Calculated properties

ZnHfN$_2$ (space group Pmc2$_1$) by DFT (PBEsol) -> E$_{form}$ -0.99 eV/atom